Calculated properties

According to RPBE, B at the coincidence interface of Cu(111) with N-terminated TiN(111) (one solute atom per 0.66 nm², matched at 4:3 surface cells, rotated by 30°, TiN strained by -2.4% and -2.4%) (remark: not checked against measurements; an idealized interface, with no sites tried inside the TiN) has an impurity segregation energy at the preferred site with respect to an interstitial position in bulk Cu (negative = exothermic) of -1.46 eV.
According to RPBE, O at the Σ13 symmetric tilt grain boundary of fcc Cu with boundary plane (320) and tilt axis [001] (solute concentration at the boundary of 1 atom/0.69 nm²) (remark: the same calculation in r2SCAN missed its lab check) has an impurity segregation energy at the preferred site with respect to an interstitial position in bulk Cu (negative = exothermic) of -0.95 eV.
According to PBEsol, C at the Cu/rock-salt TaN coincidence interface (Cu(111) ∥ TaN(111), Ta-terminated) (areal solute density 1/0.72 nm⁻², commensurate 13:9 surface cells, θ = 13.9°, ε(TaN) = -2.3%, -2.3%) (remark: not checked against measurements; an idealized interface, with no sites tried inside the TaN; the partner has distorted) has an impurity segregation energy at the preferred site with respect to an interstitial position in bulk Cu (negative = exothermic) of -2.00 eV.